Relaxed structures from a DFT study of Cr on In's site in InAl3P4 (P-43m)

They can include metastable forms and reference structures, such as a clean host or a free molecule. Learned potentials proposed many of the starting structures, and made any amorphous part.

A periodic cell (Al18CrIn5P24, charge +1, net moment 2 μB), relaxed in HSE06:
48
Lattice="-5.5794 -5.5794 5.5794 -5.5794 5.5794 5.5794 -5.5794 0 -11.1589" pbc="T T T"
Al -8.352 0.05 -8.383
P -7.056 1.483 -7.011
Al -8.379 -2.799 -5.627
In -5.592 0.002 -5.559
Al -8.386 2.822 -5.54
P -9.805 -4.212 -4.227
P -7.061 -1.486 -4.134
P -9.696 1.446 -4.125
Al -11.201 -2.8 -2.806
Al -8.364 -0.015 -2.789
Al -2.772 -0.03 -2.772
Al -11.111 2.824 -2.816
Al -5.567 2.775 -2.785
P -7.057 -4.14 -1.482
P -9.701 -1.495 -1.486
P -4.149 -1.449 -1.461
P -7.029 1.441 -1.453
P -12.594 1.49 -1.494
P -15.383 -1.343 -1.352
P -9.702 4.141 -1.441
Al -8.367 -2.809 -0.003
In -11.146 -0.003 -0.041
In -5.587 -0.004 0.031
Al -8.367 2.779 -0.004
P -1.362 -1.35 1.355
P -9.705 1.442 1.445
P -7.031 4.14 1.433
P -9.678 -4.139 1.477
P -7.033 -1.494 1.48
P -12.586 -1.449 1.451
P -4.144 1.49 1.488
Al -5.535 -2.802 2.797
Al -13.961 -0.03 2.763
Al -8.371 -0.014 2.781
Al -11.169 2.773 2.777
Al -5.625 2.826 2.811
P -9.672 -1.488 4.127
P -4.099 -1.435 4.097
P -7.039 1.445 4.118
P -6.933 -4.212 4.223
In -11.139 0 5.549
Al -8.351 2.821 5.532
Cr -5.584 -5.566 5.583
Al -8.355 -2.8 5.622
In -5.575 0.002 5.574
P -9.678 1.481 7.006
P -7.056 -1.43 7.054
Al -8.385 0.048 8.378

A periodic cell (Al18CrIn5P24, net moment 3 μB), relaxed in HSE06:
48
Lattice="-5.5794 -5.5794 5.5794 -5.5794 5.5794 5.5794 -5.5794 0 -11.1589" pbc="T T T"
P -7.04 1.47 -7.025
Al -8.391 -2.822 -5.609
In -5.583 -0.002 -5.573
Al -8.37 2.83 -5.586
P -9.791 -4.233 -4.25
P -12.6 -1.451 -4.132
P -7.058 -1.478 -4.142
P -9.702 1.482 -4.134
Al -11.164 -2.838 -2.839
Al -5.588 -2.792 -2.8
Al -8.371 0.003 -2.805
Al -2.767 -0.004 -2.756
Al -11.16 2.854 -2.833
P -7.052 -4.131 -1.48
P -9.7 -1.488 -1.495
P -4.14 -1.45 -1.457
P -7.031 1.447 -1.452
P -12.587 1.484 -1.493
P -9.7 4.135 -1.458
P -15.267 -1.335 -1.431
Al -8.368 -2.796 -0.002
In -11.146 -0.003 -0.041
In -5.585 -0.006 0.031
Al -8.366 2.793 -0.003
P -12.593 -1.447 1.449
P -1.46 -1.322 1.42
P -9.702 1.448 1.447
P -9.686 -4.132 1.472
P -7.033 -1.487 1.49
P -4.149 1.482 1.486
P -7.034 4.137 1.453
Al -13.969 -0.006 2.75
Al -11.149 -2.791 2.792
Al -5.574 -2.841 2.836
Al -8.364 0.002 2.799
Al -2.817 0.028 2.813
Al -5.575 2.851 2.824
P -9.681 -1.475 4.136
P -4.135 -1.453 4.125
P -7.035 1.484 4.127
P -6.954 -4.231 4.252
Al -8.349 -2.818 5.604
In -11.152 0.003 5.565
In -5.578 0.016 5.574
Al -8.362 2.834 5.583
Cr -5.574 5.482 5.57
P -9.694 1.471 7.021
Al -8.338 0.027 8.339

A periodic cell (Al18CrIn5P24, charge -1, net moment 4 μB), relaxed in HSE06:
48
Lattice="-5.5794 -5.5794 5.5794 -5.5794 5.5794 5.5794 -5.5794 0 -11.1589" pbc="T T T"
P -7.064 1.474 -7.036
Al -8.403 -2.849 -5.564
In -5.607 0 -5.601
Al -8.399 2.851 -5.607
P -9.726 -4.23 -4.144
P -7.053 -1.466 -4.138
P -9.71 1.484 -4.137
Al -11.141 -2.845 -2.827
Al -5.588 -2.787 -2.791
Al -13.929 -0.01 -2.805
Al -8.381 0.009 -2.808
Al -2.794 0.013 -2.801
Al -11.183 2.848 -2.825
P -9.707 -1.464 -1.475
P -4.128 -1.452 -1.467
P -7.031 1.449 -1.462
P -12.601 1.469 -1.477
P -9.699 4.126 -1.454
P -7.019 -4.126 -1.437
Al -8.369 -2.782 -0.001
In -11.158 0.002 -0.019
In -5.57 0.001 0.012
Al -8.367 2.79 -0.004
P -9.72 -4.129 1.432
P -1.432 -1.342 1.431
P -7.038 4.125 1.448
P -7.025 -1.464 1.468
P -12.606 -1.449 1.458
P -9.7 1.453 1.457
P -4.132 1.471 1.472
Al -11.149 -2.786 2.783
Al -5.594 -2.846 2.821
Al -13.941 0.012 2.795
Al -8.355 0.006 2.8
Al -2.807 -0.012 2.798
Al -5.554 2.848 2.818
P -7.009 -4.232 4.142
P -9.684 -1.467 4.132
P -4.136 -1.479 4.138
P -7.03 1.485 4.128
Al -8.331 -2.848 5.557
In -11.131 -0.001 5.592
In -5.58 0.002 5.575
Al -8.337 2.851 5.603
P -7.021 -1.479 7.018
P -9.675 1.472 7.027
P -9.722 -1.344 9.719
Cr -11.155 0 11.156

A periodic cell (Al18CrIn5P24, charge -2, net moment 5 μB), relaxed in HSE06:
48
Lattice="-5.5794 -5.5794 5.5794 -5.5794 5.5794 5.5794 -5.5794 0 -11.1589" pbc="T T T"
P -7.042 1.452 -7.053
P -9.697 -1.454 -7.039
Al -8.412 -2.826 -5.556
In -5.58 0.007 -5.606
Al -8.403 2.818 -5.63
P -9.75 -4.16 -4.168
P -12.561 4.167 -4.175
P -7.031 -1.449 -4.138
P -9.702 1.465 -4.13
Al -11.138 -2.824 -2.833
Al -5.583 -2.777 -2.783
Al -13.983 -0.038 -2.75
Al -8.372 0.006 -2.802
Al -2.743 0.042 -2.754
Al -11.202 2.816 -2.828
P -7.037 -4.126 -1.451
P -4.102 -1.459 -1.464
P -9.711 -1.447 -1.459
P -12.622 1.457 -1.456
P -7.027 1.458 -1.459
P -9.7 4.119 -1.472
Al -8.368 -2.774 -0.001
In -11.179 0 -0.004
In -5.553 0 -0.003
Al -8.368 2.802 -0.003
P -9.7 -4.128 1.446
P -12.633 -1.457 1.457
P -7.022 -1.446 1.452
P -9.707 1.459 1.454
P -4.111 1.458 1.451
P -7.036 4.119 1.466
Al -13.992 0.042 2.748
Al -2.753 -0.04 2.744
Al -11.154 -2.777 2.776
Al -5.597 -2.824 2.828
Al -8.362 0.005 2.795
Al -5.535 2.816 2.821
P -9.705 -1.45 4.13
P -7.036 1.467 4.124
P -6.985 -4.16 4.162
P -4.171 4.164 4.166
Al -8.322 -2.824 5.549
Cr -5.577 -5.575 5.574
In -11.156 0.006 5.596
In -5.58 -0.011 5.575
Al -8.333 2.818 5.626
P -7.039 -1.454 7.036
P -9.697 1.452 7.045

A periodic cell (Al18CrIn5P24, charge +3), relaxed in HSE06:
48
Lattice="-5.5794 -5.5794 5.5794 -5.5794 5.5794 5.5794 -5.5794 0 -11.1589" pbc="T T T"
P -6.853 -1.261 -9.882
Al -8.369 0.102 -8.362
P -7.063 1.494 -6.986
Al -8.353 -2.786 -5.66
Cr -11.16 -5.557 -5.577
In -5.599 -0.001 -5.529
Al -8.374 2.812 -5.487
P -9.878 -4.275 -4.293
P -7.072 -1.506 -4.129
P -9.699 1.428 -4.128
Al -11.236 -2.786 -2.78
Al -2.802 -0.066 -2.786
Al -8.356 -0.027 -2.782
Al -11.053 2.809 -2.797
Al -5.574 2.764 -2.778
P -7.061 -4.135 -1.5
P -9.688 -1.519 -1.499
P -7.038 1.439 -1.451
P -12.575 1.499 -1.502
P -4.167 -1.44 -1.445
P -9.709 4.161 -1.427
In -11.111 -0.006 -0.052
Al -8.369 -2.83 -0.002
In -5.618 -0.006 0.042
Al -8.364 2.774 -0.003
P -12.568 -1.434 1.439
P -9.693 1.442 1.443
P -7.026 4.165 1.423
P -9.676 -4.138 1.494
P -7.043 -1.519 1.489
P -4.164 1.502 1.499
Al -5.498 -2.785 2.773
Al -13.935 -0.066 2.781
Al -8.377 -0.029 2.771
Al -11.164 2.762 2.767
Al -5.683 2.812 2.791
P -9.662 -1.508 4.119
P -4.087 -1.432 4.088
P -7.038 1.429 4.12
P -6.859 -4.28 4.295
In -11.134 -0.003 5.516
Al -8.361 2.809 5.482
In -5.577 -0.001 5.573
Al -8.382 -2.786 5.655
P -9.677 1.49 6.984
P -7.067 -1.427 7.065
Al -8.363 0.102 8.352
P -9.893 -1.257 9.881

A periodic cell (Al18CrIn5P24, charge +3), relaxed in HSE06 with forces of up to 0.10 eV/Å left:
48
Lattice="-5.5794 -5.5794 5.5794 -5.5794 5.5794 5.5794 -5.5794 0 -11.1589" pbc="T T T"
P -9.679 -1.452 -7.052
P -7.076 1.492 -7.025
Al -8.38 -2.824 -5.622
In -5.59 0.009 -5.576
Al -8.388 2.839 -5.555
P -9.794 -4.214 -4.223
P -7.061 -1.499 -4.139
P -9.701 1.474 -4.13
Al -11.183 -2.821 -2.814
Al -8.377 -0.034 -2.811
Al -2.767 -0.007 -2.78
Al -11.146 2.827 -2.822
P -7.04 -4.133 -1.472
P -9.704 -1.495 -1.484
P -4.132 -1.437 -1.462
P -7.059 1.445 -1.469
P -12.597 1.484 -1.497
P -9.712 4.136 -1.456
P -15.366 -1.334 -1.364
Al -8.366 -2.802 -0.006
In -11.14 -0.006 -0.024
In -5.594 -0.009 0.01
Al -8.37 2.797 -0.006
P -1.371 -1.338 1.361
P -7.029 4.137 1.443
P -9.702 -4.136 1.468
P -7.04 -1.49 1.488
P -12.602 -1.438 1.453
P -9.682 1.447 1.46
P -4.138 1.485 1.494
Al -11.159 -2.788 2.79
Al -5.554 -2.819 2.81
Al -13.963 -0.011 2.77
Al -8.361 -0.017 2.807
Al -2.779 0.01 2.78
Al -11.153 2.787 2.779
Al -5.591 2.837 2.813
P -9.678 -1.496 4.136
P -7.026 1.477 4.128
P -6.941 -4.215 4.22
Al -8.346 2.838 5.547
Cr -5.578 -5.571 5.58
Al -8.352 -2.821 5.61
In -11.133 0.013 5.566
In -5.583 -0.037 5.572
P -7.051 -1.451 7.049
P -9.659 1.497 7.023
Al -8.373 0.015 8.373

A periodic cell (Al18CrIn5P24, charge -3), relaxed in HSE06:
48
Lattice="-5.5794 -5.5794 5.5794 -5.5794 5.5794 5.5794 -5.5794 0 -11.1589" pbc="T T T"
P -7.052 1.449 -7.042
Al -8.45 -2.872 -5.58
In -5.589 -0.014 -5.578
Al -8.418 2.803 -5.627
P -9.828 -4.262 -4.248
P -7.072 -1.475 -4.15
P -9.71 1.46 -4.128
Al -11.162 -2.876 -2.869
Al -5.595 -2.759 -2.8
Al -8.377 -0.013 -2.796
Al -2.765 0.021 -2.754
Al -11.207 2.81 -2.844
P -7.05 -4.124 -1.476
P -9.727 -1.482 -1.49
P -4.128 -1.46 -1.454
P -12.631 1.459 -1.479
P -7.04 1.458 -1.462
P -9.719 4.123 -1.482
Al -8.374 -2.757 -0.011
In -11.169 -0.016 -0.031
In -5.59 -0.015 0.008
Al -8.379 2.821 -0.01
P -12.632 -1.458 1.437
P -1.395 -1.353 1.364
P -9.717 1.454 1.438
P -9.7 -4.121 1.452
P -7.027 -1.48 1.473
P -4.136 1.46 1.465
P -7.041 4.127 1.46
Al -13.993 0.024 2.737
Al -2.767 0 2.748
Al -11.162 -2.759 2.776
Al -8.378 -0.013 2.777
Al -5.556 2.814 2.831
Al -5.597 -2.879 2.855
P -9.685 -1.477 4.128
P -4.128 -1.472 4.107
P -7.053 1.46 4.118
P -6.939 -4.259 4.234
Al -8.312 -2.867 5.566
In -11.163 -0.017 5.558
In -5.585 0.003 5.566
Al -8.344 2.805 5.611
Cr -5.597 5.524 5.573
P -7.044 -1.465 7.029
P -9.708 1.448 7.03
Al -8.414 -0.003 8.394
P -9.787 -1.349 9.78

A periodic cell (Al18CrIn5P24, charge -3, net moment 4 μB), relaxed in HSE06:
48
Lattice="-5.5794 -5.5794 5.5794 -5.5794 5.5794 5.5794 -5.5794 0 -11.1589" pbc="T T T"
P -7.042 1.443 -7.045
Al -8.437 -2.851 -5.562
In -5.581 -0.012 -5.594
Al -8.425 2.796 -5.638
P -9.759 -4.188 -4.168
P -7.052 -1.466 -4.149
P -9.712 1.444 -4.129
Al -11.155 -2.847 -2.854
Al -5.594 -2.761 -2.787
Al -8.373 -0.016 -2.794
Al -2.77 0.016 -2.771
Al -11.216 2.796 -2.84
P -7.046 -4.126 -1.456
P -9.733 -1.464 -1.477
P -4.113 -1.467 -1.452
P -12.63 1.448 -1.456
P -7.041 1.463 -1.467
P -9.719 4.112 -1.482
Al -8.377 -2.754 -0.01
In -11.177 -0.017 -0.007
In -5.587 -0.021 -0.016
Al -8.382 2.815 -0.008
P -9.704 -4.123 1.44
P -12.647 -1.464 1.437
P -1.427 -1.418 1.414
P -4.138 1.447 1.436
P -9.722 1.457 1.448
P -7.026 -1.464 1.461
P -7.038 4.114 1.46
Al -2.769 -0.021 2.743
Al -11.166 -2.763 2.765
Al -5.606 -2.846 2.838
Al -13.988 0.023 2.753
Al -8.384 -0.018 2.778
Al -5.545 2.801 2.824
P -9.704 -1.471 4.126
P -4.121 -1.463 4.109
P -7.047 1.444 4.117
P -7.008 -4.186 4.151
P -4.173 4.162 4.152
Al -8.323 -2.845 5.55
In -11.169 -0.018 5.574
In -5.583 -0.009 5.566
Al -8.333 2.799 5.621
Cr -5.595 5.561 5.57
P -7.048 -1.455 7.026
P -9.716 1.447 7.031
Al -8.414 -0.025 8.397

A periodic cell (Al18CrIn5P24, charge +3, net moment 2 μB), relaxed in HSE06:
48
Lattice="-5.5794 -5.5794 5.5794 -5.5794 5.5794 5.5794 -5.5794 0 -11.1589" pbc="T T T"
P -7.07 1.494 -7.035
Al -8.39 -2.804 -5.614
In -5.601 -0.006 -5.569
Al -8.386 2.817 -5.546
P -9.8 -4.208 -4.224
P -7.055 -1.481 -4.139
P -9.689 1.451 -4.124
Al -11.195 -2.811 -2.821
Al -13.953 -0.008 -2.771
Al -8.367 -0.039 -2.794
Al -2.777 -0.009 -2.769
Al -11.113 2.821 -2.827
Al -5.571 2.781 -2.778
P -7.04 -4.13 -1.475
P -9.7 -1.5 -1.484
P -4.136 -1.447 -1.458
P -12.598 1.509 -1.491
P -9.711 4.16 -1.456
P -7.053 1.456 -1.449
P -15.382 -1.343 -1.349
Al -8.373 -2.826 -0.003
In -11.138 -0.03 -0.03
In -5.59 -0.026 0.023
Al -8.37 2.814 0.001
P -1.356 -1.342 1.347
P -9.7 -4.128 1.475
P -7.04 -1.498 1.468
P -12.597 -1.442 1.454
P -9.691 1.459 1.45
P -4.139 1.51 1.479
P -7.026 4.163 1.451
Al -5.543 -2.808 2.809
Al -13.957 -0.012 2.765
Al -8.37 -0.04 2.785
Al -2.78 0.001 2.763
Al -11.174 2.781 2.778
Al -5.621 2.825 2.817
P -9.675 -1.486 4.133
P -4.108 -1.433 4.109
P -7.045 1.452 4.113
P -6.932 -4.207 4.219
Al -8.347 2.813 5.54
Cr -5.579 -5.561 5.579
Al -8.339 -2.805 5.608
In -11.135 -0.011 5.558
In -5.576 -0.001 5.571
P -7.042 -1.431 7.038
P -9.663 1.491 7.035

A periodic cell (Al18CrIn5P24, charge -3, net moment 4 μB), relaxed in HSE06:
48
Lattice="-5.5794 -5.5794 5.5794 -5.5794 5.5794 5.5794 -5.5794 0 -11.1589" pbc="T T T"
P -7.039 1.457 -7.05
Al -8.399 -2.817 -5.55
In -5.583 0.014 -5.604
Al -8.399 2.824 -5.623
P -9.747 -4.159 -4.171
P -7.027 -1.448 -4.127
P -9.706 1.47 -4.13
Al -11.129 -2.817 -2.825
Al -8.378 0.017 -2.805
Al -2.744 0.046 -2.754
Al -11.198 2.823 -2.819
Al -5.581 2.779 -2.8
P -7.034 -4.129 -1.45
P -4.108 -1.458 -1.464
P -9.702 -1.45 -1.455
P -12.625 1.454 -1.459
P -7.033 1.453 -1.453
P -9.698 4.121 -1.467
Al -8.368 -2.799 0
In -11.178 0.006 -0.011
In -5.554 0.009 0
Al -8.369 2.782 -0.001
P -9.707 -4.129 1.45
P -7.03 -1.446 1.448
P -12.626 -1.456 1.456
P -9.709 1.452 1.452
P -4.109 1.454 1.453
P -7.036 4.122 1.459
Al -13.991 0.045 2.747
Al -5.606 -2.818 2.816
Al -2.754 -0.05 2.753
Al -8.357 0.019 2.798
Al -11.158 2.78 2.797
Al -5.538 2.823 2.812
P -9.707 -1.452 4.118
P -4.12 -1.461 4.12
P -7.028 1.47 4.123
P -6.985 -4.159 4.162
P -4.176 4.172 4.171
Al -8.334 -2.818 5.543
Cr -5.58 -5.57 5.579
In -11.149 0.013 5.592
In -5.577 -0.021 5.575
Al -8.337 2.822 5.617
P -7.037 -1.459 7.033
P -9.697 1.455 7.042
P -6.983 4.171 6.984
Al -8.402 -0.05 8.401

A periodic cell (Al18CrIn5P24, charge +1, net moment 2 μB), relaxed in DD-RSH-CAM:
48
Lattice="-5.5794 -5.5794 5.5794 -5.5794 5.5794 5.5794 -5.5794 0 -11.1589" pbc="T T T"
Al -8.359 0.041 -8.367
P -7.047 1.48 -7.016
Cr -11.162 -5.562 -5.574
Al -8.37 -2.789 -5.624
In -5.584 -0.003 -5.569
Al -8.386 2.814 -5.55
P -9.767 -4.183 -4.196
P -7.052 -1.479 -4.133
P -12.624 -1.441 -4.11
P -9.696 1.452 -4.121
Al -11.188 -2.793 -2.796
Al -8.366 -0.014 -2.793
Al -2.785 -0.025 -2.783
Al -11.127 2.812 -2.813
Al -5.579 2.777 -2.779
P -7.041 -4.129 -1.483
P -9.694 -1.486 -1.474
P -4.133 -1.458 -1.46
P -7.042 1.443 -1.45
P -12.605 1.477 -1.487
P -9.703 4.129 -1.457
P -15.353 -1.36 -1.379
Al -8.367 -2.816 -0.003
In -11.149 -0.004 -0.028
In -5.58 -0.002 0.018
Al -8.367 2.79 -0.002
P -1.394 -1.371 1.383
P -9.693 1.443 1.446
P -9.694 -4.13 1.474
P -12.6 -1.455 1.453
P -7.037 -1.484 1.463
P -4.129 1.48 1.482
P -7.031 4.132 1.451
Al -5.549 -2.794 2.789
Al -13.95 -0.027 2.777
Al -8.367 -0.015 2.784
Al -11.158 2.778 2.77
Al -5.605 2.817 2.808
P -9.682 -1.48 4.122
P -4.114 -1.442 4.105
P -7.037 1.453 4.112
P -6.967 -4.186 4.193
Al -8.352 2.807 5.542
Al -8.363 -2.789 5.614
In -11.149 -0.005 5.557
In -5.579 0.01 5.576
P -9.693 1.477 7.013
Al -8.379 0.039 8.363

A periodic cell (Al18CrIn5P24, net moment 3 μB), relaxed in DD-RSH-CAM:
48
Lattice="-5.5794 -5.5794 5.5794 -5.5794 5.5794 5.5794 -5.5794 0 -11.1589" pbc="T T T"
P -7.04 1.472 -7.025
Al -8.393 -2.82 -5.605
In -5.582 -0.003 -5.574
Al -8.368 2.83 -5.587
P -9.79 -4.225 -4.241
P -12.598 -1.455 -4.133
P -7.059 -1.479 -4.139
P -9.699 1.485 -4.131
Al -11.161 -2.833 -2.833
Al -5.587 -2.792 -2.799
Al -8.37 0.004 -2.805
Al -2.767 -0.001 -2.758
Al -11.16 2.848 -2.826
P -7.052 -4.128 -1.48
P -9.695 -1.486 -1.494
P -4.136 -1.452 -1.462
P -15.251 -1.349 -1.456
P -7.033 1.45 -1.453
P -12.592 1.485 -1.49
P -9.696 4.132 -1.461
Al -8.368 -2.796 -0.002
In -11.146 -0.004 -0.039
In -5.585 -0.007 0.028
Al -8.367 2.793 -0.002
P -1.476 -1.334 1.444
P -9.7 1.451 1.449
P -9.686 -4.129 1.473
P -7.038 -1.485 1.488
P -12.597 -1.447 1.452
P -4.145 1.483 1.483
P -7.038 4.136 1.455
Al -11.15 -2.791 2.792
Al -5.578 -2.835 2.83
Al -13.97 -0.002 2.752
Al -8.365 0.003 2.799
Al -2.825 0.031 2.823
Al -5.577 2.846 2.817
P -9.679 -1.477 4.132
P -4.136 -1.457 4.126
P -7.038 1.487 4.125
P -6.955 -4.223 4.243
Al -8.347 -2.816 5.6
In -11.152 0.001 5.565
In -5.577 0.018 5.574
Al -8.364 2.833 5.584
Cr -5.574 5.465 5.57
P -9.695 1.474 7.023
Al -8.33 0.03 8.329

A periodic cell (Al18CrIn5P24, charge -1, net moment 4 μB), relaxed in DD-RSH-CAM:
48
Lattice="-5.5794 -5.5794 5.5794 -5.5794 5.5794 5.5794 -5.5794 0 -11.1589" pbc="T T T"
P -7.06 1.471 -7.042
Al -8.396 -2.838 -5.56
In -5.604 -0.002 -5.604
Al -8.391 2.841 -5.609
P -9.708 -4.206 -4.128
P -7.048 -1.462 -4.131
P -9.708 1.486 -4.134
Al -11.137 -2.835 -2.82
Al -5.586 -2.787 -2.79
Al -13.926 -0.013 -2.808
Al -8.379 0.011 -2.807
Al -2.799 0.015 -2.806
Al -11.185 2.837 -2.816
P -9.701 -1.46 -1.473
P -4.122 -1.456 -1.47
P -12.607 1.466 -1.472
P -7.033 1.452 -1.463
P -9.695 4.121 -1.459
P -7.018 -4.122 -1.436
Al -8.369 -2.781 -0.001
In -11.159 0.001 -0.015
In -5.569 0.001 0.007
Al -8.367 2.789 -0.004
P -9.721 -4.124 1.431
P -1.447 -1.367 1.446
P -12.611 -1.451 1.46
P -7.03 -1.459 1.464
P -9.698 1.455 1.458
P -4.126 1.468 1.468
P -7.042 4.122 1.453
Al -11.152 -2.786 2.782
Al -5.598 -2.835 2.814
Al -13.936 0.014 2.801
Al -8.356 0.008 2.8
Al -2.809 -0.016 2.801
Al -5.552 2.837 2.81
P -7.025 -4.209 4.125
P -9.688 -1.465 4.125
P -4.137 -1.482 4.138
P -7.033 1.487 4.126
Al -8.338 -2.838 5.554
In -11.134 -0.003 5.594
In -5.58 0.004 5.574
Al -8.345 2.841 5.604
P -7.02 -1.481 7.017
P -9.679 1.469 7.034
P -9.707 -1.369 9.705
Cr -11.155 0.002 11.156

A periodic cell (Al18CrIn5P24, charge -2, net moment 5 μB), relaxed in DD-RSH-CAM:
48
Lattice="-5.5794 -5.5794 5.5794 -5.5794 5.5794 5.5794 -5.5794 0 -11.1589" pbc="T T T"
P -7.042 1.452 -7.057
P -9.696 -1.458 -7.04
Al -8.409 -2.822 -5.553
In -5.578 0.006 -5.609
Al -8.399 2.814 -5.632
P -9.74 -4.15 -4.157
P -12.57 4.155 -4.166
P -7.03 -1.448 -4.134
P -9.7 1.469 -4.128
Al -11.135 -2.82 -2.829
Al -5.583 -2.777 -2.782
Al -13.98 -0.042 -2.753
Al -8.372 0.007 -2.801
Al -2.748 0.045 -2.759
Al -11.204 2.811 -2.823
P -4.097 -1.462 -1.467
P -9.707 -1.446 -1.458
P -12.626 1.455 -1.454
P -7.029 1.46 -1.46
P -9.696 4.115 -1.477
P -7.035 -4.123 -1.449
Al -8.368 -2.773 -0.001
In -11.179 -0.001 -0.002
In -5.552 0 -0.006
Al -8.368 2.802 -0.003
P -9.702 -4.124 1.445
P -4.107 1.457 1.449
P -12.637 -1.459 1.46
P -7.026 -1.444 1.451
P -9.706 1.461 1.456
P -7.039 4.116 1.47
Al -2.756 -0.044 2.746
Al -11.156 -2.776 2.775
Al -5.6 -2.82 2.823
Al -13.988 0.045 2.753
Al -8.363 0.007 2.795
Al -5.532 2.811 2.816
P -9.705 -1.45 4.126
P -7.038 1.471 4.122
P -6.995 -4.15 4.151
P -4.163 4.154 4.158
Al -8.325 -2.821 5.546
Cr -5.578 -5.574 5.575
In -11.157 0.004 5.598
In -5.579 -0.01 5.575
Al -8.338 2.814 5.628
P -7.038 -1.457 7.036
P -9.697 1.451 7.05

A periodic cell (Al18CrIn5P24, charge +3), relaxed in DD-RSH-CAM:
48
Lattice="-5.5794 -5.5794 5.5794 -5.5794 5.5794 5.5794 -5.5794 0 -11.1589" pbc="T T T"
Al -8.369 0.107 -8.351
P -7.062 1.499 -6.985
Al -8.351 -2.774 -5.672
In -5.597 -0.007 -5.533
Al -8.373 2.814 -5.479
P -9.873 -4.271 -4.29
P -7.074 -1.509 -4.128
P -12.638 -1.424 -4.094
P -9.692 1.436 -4.117
Al -11.24 -2.778 -2.772
Al -2.805 -0.075 -2.795
Al -8.358 -0.031 -2.783
Al -11.055 2.814 -2.802
Al -5.576 2.758 -2.768
P -7.056 -4.138 -1.505
P -9.681 -1.524 -1.493
P -4.166 -1.447 -1.458
P -12.584 1.502 -1.51
P -7.046 1.435 -1.448
P -9.706 4.149 -1.434
P -15.463 -1.252 -1.274
In -11.12 -0.008 -0.056
Al -8.366 -2.843 -0.003
In -5.61 -0.007 0.043
Al -8.367 2.776 -0.003
P -1.287 -1.262 1.279
P -12.568 -1.442 1.449
P -9.688 1.434 1.443
P -7.028 4.152 1.428
P -9.68 -4.137 1.496
P -7.048 -1.52 1.484
P -4.156 1.502 1.505
Al -5.497 -2.778 2.764
Al -13.932 -0.075 2.787
Al -8.376 -0.032 2.775
Al -11.162 2.758 2.759
Al -5.68 2.815 2.795
P -9.66 -1.513 4.118
P -4.094 -1.431 4.084
P -7.043 1.436 4.111
P -6.865 -4.274 4.289
In -11.133 -0.008 5.522
Al -8.362 2.813 5.473
Cr -5.584 -5.551 5.584
In -5.575 0.013 5.573
Al -8.384 -2.775 5.667
P -9.675 1.496 6.985
Al -8.363 0.105 8.343

A periodic cell (Al18CrIn5P24, charge +3), relaxed in DD-RSH-CAM with forces of up to 0.12 eV/Å left:
48
Lattice="-5.5794 -5.5794 5.5794 -5.5794 5.5794 5.5794 -5.5794 0 -11.1589" pbc="T T T"
P -7.086 1.479 -7.029
Cr -11.154 -5.567 -5.571
Al -8.376 -2.804 -5.634
In -5.57 0.014 -5.585
Al -8.393 2.823 -5.55
P -9.764 -4.187 -4.198
P -7.071 -1.489 -4.111
P -9.701 1.459 -4.127
Al -11.197 -2.819 -2.814
Al -13.957 0.021 -2.779
Al -8.379 -0.013 -2.792
Al -2.762 -0.013 -2.77
Al -11.121 2.824 -2.817
P -7.045 -4.126 -1.483
P -9.713 -1.496 -1.491
P -12.589 1.494 -1.492
P -7.053 1.464 -1.462
P -9.702 4.144 -1.451
P -15.356 -1.359 -1.374
P -4.132 -1.441 -1.449
Al -8.366 -2.801 -0.032
In -11.141 -0.007 -0.023
In -5.61 -0.015 0.003
Al -8.364 2.806 -0.001
P -12.598 -1.45 1.444
P -1.381 -1.37 1.378
P -7.031 4.147 1.443
P -9.689 -4.13 1.487
P -7.05 -1.514 1.496
P -9.685 1.46 1.453
P -4.145 1.479 1.492
Al -11.15 -2.782 2.786
Al -5.535 -2.818 2.812
Al -13.947 -0.024 2.764
Al -8.377 -0.025 2.787
Al -2.785 0 2.772
Al -11.14 2.793 2.781
Al -5.602 2.832 2.81
P -9.684 -1.49 4.134
P -4.108 -1.444 4.107
P -7.044 1.458 4.109
P -6.957 -4.195 4.206
Al -8.342 2.822 5.545
Al -8.362 -2.816 5.603
In -11.118 0.007 5.56
In -5.584 -0.024 5.58
P -7.065 -1.449 7.049
P -9.666 1.493 7.02

A periodic cell (Al18CrIn5P24, charge -3), relaxed in DD-RSH-CAM:
48
Lattice="-5.5794 -5.5794 5.5794 -5.5794 5.5794 5.5794 -5.5794 0 -11.1589" pbc="T T T"
P -7.048 1.446 -7.04
Al -8.438 -2.861 -5.584
In -5.581 -0.023 -5.58
Al -8.419 2.791 -5.628
P -9.783 -4.225 -4.2
P -7.072 -1.474 -4.149
P -9.705 1.454 -4.12
Al -11.167 -2.859 -2.858
Al -5.595 -2.752 -2.799
Al -8.368 -0.02 -2.787
Al -2.784 0.015 -2.775
Al -11.208 2.797 -2.843
P -7.048 -4.117 -1.47
P -9.727 -1.48 -1.49
P -4.117 -1.468 -1.459
P -12.623 1.453 -1.471
P -7.039 1.467 -1.465
P -9.717 4.114 -1.488
Al -8.374 -2.749 -0.01
In -11.162 -0.024 -0.014
In -5.592 -0.023 -0.01
Al -8.377 2.828 -0.011
P -9.704 -4.116 1.446
P -12.642 -1.465 1.438
P -1.416 -1.378 1.387
P -9.714 1.465 1.441
P -7.025 -1.477 1.473
P -4.142 1.456 1.456
P -7.043 4.12 1.468
Al -5.596 -2.867 2.846
Al -11.162 -2.751 2.774
Al -13.974 0.012 2.759
Al -8.389 -0.02 2.767
Al -2.781 0.006 2.759
Al -5.557 2.797 2.828
P -9.686 -1.477 4.127
P -4.13 -1.468 4.113
P -7.063 1.455 4.11
P -6.977 -4.233 4.197
Al -8.325 -2.86 5.565
In -11.173 -0.023 5.558
In -5.586 0.017 5.565
Al -8.347 2.792 5.613
Cr -5.589 5.546 5.58
P -7.046 -1.463 7.022
P -9.716 1.446 7.029
Al -8.402 0.003 8.383
P -9.764 -1.381 9.751
